tetragonal PdCuAu₁₄ in P4/mmm / r²SCAN / Pd 4d partial density of states at the Fermi level per eV per Pd atom 0.34 / Cu 3d partial density of states at the Fermi level per eV per Cu atom 0.086 / Au 5d partial density of states at the Fermi level per eV per Au atom 0.085
orthorhombic Pd₃Pt₂Sb in Cmmm / r²SCAN / Pd 4d partial density of states at the Fermi level per eV per Pd atom 0.55 / Pt 5d partial density of states at the Fermi level per eV per Pt atom 0.69 / Sb 5s partial density of states at the Fermi level per eV per Sb atom 0.13 / Sb 5p partial density of states at the Fermi level per eV per Sb atom 0.25
tetragonal Ni₄IrPd in P4/mmm / r²SCAN / Ni 3d partial density of states at the Fermi level per eV per Ni atom 1.49 / Ir 5d partial density of states at the Fermi level per eV per Ir atom 1.12 / Pd 4d partial density of states at the Fermi level per eV per Pd atom 0.76
PdIn5 in Pmma / r²SCAN / Pd 4d partial density of states at the Fermi level per eV per Pd atom 0.19 / In 5s partial density of states at the Fermi level per eV per In atom 0.12 / In 5p partial density of states at the Fermi level per eV per In atom 0.24
LaTi2Fe9 in R-3m / r²SCAN / La 5d partial density of states at the Fermi level per eV per La atom 0.31 / La 4f partial density of states at the Fermi level per eV per La atom 0.052 / Ti 3d partial density of states at the Fermi level per eV per Ti atom 0.47 / Fe 3d partial density of states at the Fermi level per eV per Fe atom 0.44
tetragonal Zr₂Cu₃ in P4/nmm / r²SCAN / Zr 4d partial density of states at the Fermi level per eV per Zr atom 0.55 / Cu 3d partial density of states at the Fermi level per eV per Cu atom 0.046
orthorhombic Ni₃Cu in Pmmn / r²SCAN / Ni 3d partial density of states at the Fermi level per eV per Ni atom 0.96 / Cu 3d partial density of states at the Fermi level per eV per Cu atom 0.22
monoclinic Ba₂Al₃Si₂ in C2/m / r²SCAN / Ba 5d partial density of states at the Fermi level per eV per Ba atom 0.39 / Al 3p partial density of states at the Fermi level per eV per Al atom 0.20 / Si 3p partial density of states at the Fermi level per eV per Si atom 0.39
tetragonal ZrFe₂SiP in I4mm / r²SCAN / Zr 4d partial density of states at the Fermi level per eV per Zr atom 0.62 / Fe 3d partial density of states at the Fermi level per eV per Fe atom 0.74 / Si 3p partial density of states at the Fermi level per eV per Si atom 0.083 / P 3p partial density of states at the Fermi level per eV per P atom 0.068
orthorhombic V₅Mo₃ in Cmmm / r²SCAN / V 3d partial density of states at the Fermi level per eV per V atom 1.17 / Mo 4d partial density of states at the Fermi level per eV per Mo atom 0.43
CoPdGe4 in R-3m / r²SCAN / Co 3d partial density of states at the Fermi level per eV per Co atom 0.47 / Pd 4d partial density of states at the Fermi level per eV per Pd atom 0.16 / Ge 4s partial density of states at the Fermi level per eV per Ge atom 0.072 / Ge 4p partial density of states at the Fermi level per eV per Ge atom 0.21
cubic Sr₂ZnIn in Fm-3m / r²SCAN / Sr 4d partial density of states at the Fermi level per eV per Sr atom 0.59 / Zn 3d partial density of states at the Fermi level per eV per Zn atom 0.008 / In 5s partial density of states at the Fermi level per eV per In atom 0.025 / In 5p partial density of states at the Fermi level per eV per In atom 1.41
CaAg in Pm-3m / r²SCAN / Ca 3d partial density of states at the Fermi level per eV per Ca atom 0.84 / Ag 4d partial density of states at the Fermi level per eV per Ag atom 0.030
hexagonal PaHCl₂ in P6₃/mmc / r2SCAN+rVV10 / Pa 6d partial density of states at the Fermi level per eV per Pa atom 0.051 / Pa 5f partial density of states at the Fermi level per eV per Pa atom 0.089 / H 1s partial density of states at the Fermi level per eV per H atom 0.00 / Cl 3p partial density of states at the Fermi level per eV per Cl atom 0.002
monoclinic Au₈Al₂Sn in C2/m / r²SCAN / Au 5d partial density of states at the Fermi level per eV per Au atom 0.068 / Al 3p partial density of states at the Fermi level per eV per Al atom 0.27 / Sn 5s partial density of states at the Fermi level per eV per Sn atom 0.10 / Sn 5p partial density of states at the Fermi level per eV per Sn atom 0.44
Ba3Fe2TcO9 in P-3m1 / r2SCAN+U / Ba 5d partial density of states at the Fermi level per eV per Ba atom 0.057 / Fe 3d partial density of states at the Fermi level per eV per Fe atom 0.091 / Tc 4d partial density of states at the Fermi level per eV per Tc atom 2.08 / O 2p partial density of states at the Fermi level per eV per O atom 0.20
rhombohedral Mg₂Pd₃Si₂ in R3m / r²SCAN / Pd 4d partial density of states at the Fermi level per eV per Pd atom 0.29 / Si 3p partial density of states at the Fermi level per eV per Si atom 0.63
Ti3Nb13 in Amm2 / r²SCAN / Ti 3d partial density of states at the Fermi level per eV per Ti atom 1.84 / Nb 4d partial density of states at the Fermi level per eV per Nb atom 1.17
orthorhombic Ca₃Ag₄Au₄ in Immm / r²SCAN / Ca 3d partial density of states at the Fermi level per eV per Ca atom 0.29 / Ag 4d partial density of states at the Fermi level per eV per Ag atom 0.037 / Au 5d partial density of states at the Fermi level per eV per Au atom 0.042
WFe14Al in P4/mmm / r²SCAN / W 5d partial density of states at the Fermi level per eV per W atom 0.51 / Fe 3d partial density of states at the Fermi level per eV per Fe atom 0.45 / Al 3p partial density of states at the Fermi level per eV per Al atom 0.15
monoclinic Ba₅BiAt₅ in C2/m / r2SCAN+rVV10 / Ba 5d partial density of states at the Fermi level per eV per Ba atom 0.87 / Bi 6s partial density of states at the Fermi level per eV per Bi atom 0.012 / Bi 6p partial density of states at the Fermi level per eV per Bi atom 0.062 / At 6p partial density of states at the Fermi level per eV per At atom 0.037
orthorhombic Y₆Ni₂Ag in Immm / r²SCAN / Y 4d partial density of states at the Fermi level per eV per Y atom 1.16 / Ni 3d partial density of states at the Fermi level per eV per Ni atom 0.34 / Ag 4d partial density of states at the Fermi level per eV per Ag atom 0.081
orthorhombic CrFe₆Al₅ in Cmmm / r²SCAN / Cr 3d partial density of states at the Fermi level per eV per Cr atom 0.88 / Fe 3d partial density of states at the Fermi level per eV per Fe atom 0.72 / Al 3p partial density of states at the Fermi level per eV per Al atom 0.12
orthorhombic Ca₂Ga₃Ge in Pmm2 / r²SCAN / Ca 3d partial density of states at the Fermi level per eV per Ca atom 0.31 / Ga 4s partial density of states at the Fermi level per eV per Ga atom 0.009 / Ga 4p partial density of states at the Fermi level per eV per Ga atom 0.21 / Ge 4s partial density of states at the Fermi level per eV per Ge atom 0.019 / Ge 4p partial density of states at the Fermi level per eV per Ge atom 0.14
orthorhombic AgBiCuO₄ in Imma / r2SCAN+U / Ag 4d partial density of states at the Fermi level per eV per Ag atom 0.26 / Bi 6s partial density of states at the Fermi level per eV per Bi atom 0.002 / Bi 6p partial density of states at the Fermi level per eV per Bi atom 0.001 / Cu 3d partial density of states at the Fermi level per eV per Cu atom 0.013 / O 2p partial density of states at the Fermi level per eV per O atom 0.052
La2MgPd3Ga4 in P-4m2 / r²SCAN / La 5d partial density of states at the Fermi level per eV per La atom 0.92 / La 4f partial density of states at the Fermi level per eV per La atom 0.088 / Pd 4d partial density of states at the Fermi level per eV per Pd atom 0.23 / Ga 4s partial density of states at the Fermi level per eV per Ga atom 0.033 / Ga 4p partial density of states at the Fermi level per eV per Ga atom 0.72
monoclinic AgPd₃F₉ in C2/c / r²SCAN / Ag 4d partial density of states at the Fermi level per eV per Ag atom 0.12 / Pd 4d partial density of states at the Fermi level per eV per Pd atom 0.40 / F 2p partial density of states at the Fermi level per eV per F atom 0.071
Ca3Ir2Ge3 in Cmcm / r²SCAN / Ca 3d partial density of states at the Fermi level per eV per Ca atom 0.31 / Ir 5d partial density of states at the Fermi level per eV per Ir atom 0.59 / Ge 4s partial density of states at the Fermi level per eV per Ge atom 0.031 / Ge 4p partial density of states at the Fermi level per eV per Ge atom 0.52
Zr4AuZn in P4/mmm / r²SCAN / Zr 4d partial density of states at the Fermi level per eV per Zr atom 0.82 / Au 5d partial density of states at the Fermi level per eV per Au atom 0.067 / Zn 3d partial density of states at the Fermi level per eV per Zn atom 0.016
tetragonal Ba₃Mn₂S₇ in I4/mmm / r²SCAN / Ba 5d partial density of states at the Fermi level per eV per Ba atom 0.057 / Mn 3d partial density of states at the Fermi level per eV per Mn atom 0.15 / S 3p partial density of states at the Fermi level per eV per S atom 0.57
tetragonal Ca₂Ni₃AgSb₄ in P-4m2 / r²SCAN / Ca 3d partial density of states at the Fermi level per eV per Ca atom 0.18 / Ni 3d partial density of states at the Fermi level per eV per Ni atom 0.52 / Ag 4d partial density of states at the Fermi level per eV per Ag atom 0.071 / Sb 5s partial density of states at the Fermi level per eV per Sb atom 0.037 / Sb 5p partial density of states at the Fermi level per eV per Sb atom 0.33
orthorhombic HfTiSi₂ in Pmn2₁ / r²SCAN / Hf 5d partial density of states at the Fermi level per eV per Hf atom 0.28 / Ti 3d partial density of states at the Fermi level per eV per Ti atom 0.46 / Si 3p partial density of states at the Fermi level per eV per Si atom 0.048